Calculated properties

According to r2SCAN meta-GGA, Au5Cr [Cmmm] has a plasma frequency of 4.95 eV, a Fermi-surface rms average of v_F of 8.08 ×10⁵ m/s, a ρ·λ of 17.2 ×10⁻¹⁶ Ω m², a smallest intraband plasma frequency of 4.53 eV, a largest principal plasma frequency of 5.63 eV and a ρλ product along the best axis of 13.4 ×10⁻¹⁶ Ω m².
According to r2SCAN meta-GGA, GeIr4La2P3 [P-4m2] has a plasma frequency of 3.48 eV, a Fermi-surface rms average of v_F of 3.81 ×10⁵ m/s, a ρ·λ of 17.3 ×10⁻¹⁶ Ω m², a smallest intraband plasma frequency of 2.14 eV, a largest principal plasma frequency of 3.98 eV and a ρλ product along the best axis of 13.6 ×10⁻¹⁶ Ω m².
At the r2SCAN meta-GGA level, Fe2PdSe4 [C2/m] shows a plasma frequency of 2.15 eV, a Fermi-surface rms average of v_F of 2.27 ×10⁵ m/s, a ρ·λ of 27.3 ×10⁻¹⁶ Ω m², a smallest intraband plasma frequency of 1.54 eV, a largest principal plasma frequency of 2.48 eV and a ρλ product along the best axis of 21.2 ×10⁻¹⁶ Ω m².
According to r2SCAN meta-GGA, Cr2Ir [Fd-3m] has a plasma frequency of 4.45 eV, a Fermi-surface rms average of v_F of 3.86 ×10⁵ m/s and a ρ·λ of 10.5 ×10⁻¹⁶ Ω m².
According to r2SCAN meta-GGA, Cu2Sr3Zn9 [Immm] has a plasma frequency of 4.79 eV, a Fermi-surface rms average of v_F of 6.27 ×10⁵ m/s, a ρ·λ of 14.7 ×10⁻¹⁶ Ω m², a smallest intraband plasma frequency of 3.89 eV, a largest principal plasma frequency of 5.53 eV and a ρλ product along the best axis of 11.6 ×10⁻¹⁶ Ω m².
According to r2SCAN meta-GGA, AuHfSi [Cmcm] has a plasma frequency of 4.69 eV, a Fermi-surface rms average of v_F of 6.40 ×10⁵ m/s, a ρ·λ of 15.2 ×10⁻¹⁶ Ω m², a smallest intraband plasma frequency of 2.85 eV, a largest principal plasma frequency of 5.65 eV and a ρλ product along the best axis of 10.7 ×10⁻¹⁶ Ω m².
At the r2SCAN meta-GGA level, AlPt5Ti4 [P4/mmm] shows a plasma frequency of 4.07 eV, a Fermi-surface rms average of v_F of 3.86 ×10⁵ m/s, a ρ·λ of 11.9 ×10⁻¹⁶ Ω m², a smallest intraband plasma frequency of 1.03 eV, a largest principal plasma frequency of 4.93 eV and a ρλ product along the best axis of 8.14 ×10⁻¹⁶ Ω m².
According to r2SCAN meta-GGA, SrCu4Si2 [I4/mcm] has a plasma frequency of 4.92 eV, a Fermi-surface rms average of v_F of 7.07 ×10⁵ m/s, a ρ·λ of 15.4 ×10⁻¹⁶ Ω m², a smallest intraband plasma frequency of 4.68 eV, a largest principal plasma frequency of 5.38 eV and a ρλ product along the best axis of 12.7 ×10⁻¹⁶ Ω m².